First-principles data

| formula | case | theory | remark | result |
|---|---|---|---|---|
| ferroelectric lithium niobate | point defect Cu_Li | DD-RSH-CAM | a charge may not be stable; this method missed its lab check on levels | spectral width of the emission at T = 300 K (e⁻ capture, initial q = +2) 0.79 eV |
| cubic aluminum phosphide | point defect W_Al | HSE06 hybrid DFT | - | emission FWHM at 300 K for hole capture in charge state 0 0.28 eV |